Computed values

Crystal	Space group	Theory	Result
Cs9Tl4O3	I23	DFT-r2SCAN	plasma frequency ω$_{p}$ 0.49 eV; Fermi-surface rms average of v$_{F}$ 0.93 ×10⁵ m/s; ρλ 202 ×10⁻¹⁶ Ω m²; transport spin polarization P$_{t}$ 100 %
Na2Pd3O7	P-1	DFT-r2SCAN	m*$_{DOS}$ (electrons) 5.7 mₑ; effective DOS N$_{c}$ (T = 300 K) 3.4e+20 cm^-3; spacing of the two lowest CBs 0.00 eV; m$_{h}$ 19 mₑ; hole density-of-states effective mass 16 mₑ; effective density of states in the valence band at 300 K 1.5e+21 cm^-3
Cu$_{10}$ScSr	Pmmm	DFT-r2SCAN	plasma frequency ω$_{p}$ 5.10 eV; Fermi-surface rms average of v$_{F}$ 5.31 ×10⁵ m/s; ρλ 11.3 ×10⁻¹⁶ Ω m²; ħω_p,min 3.69 eV; largest principal value of ω$_{p}$ 6.80 eV; resistivity × MFP along the best axis 7.11 ×10⁻¹⁶ Ω m²
CrFe$_{2}$Ru	P4/mmm	DFT-r2SCAN	Cr 3d orbital occupancy per atom 5.0; normalized first moment of the occupied Cr 3d projected density of states about E$_{F}$ -2.45 eV; Fe 3d orbital occupancy per atom 6.6; normalized first moment of the occupied Fe 3d projected density of states about E$_{F}$ -2.93 eV; Ru 4d orbital occupancy per atom 7.5; normalized first moment of the occupied Ru 4d projected density of states about E$_{F}$ -2.64 eV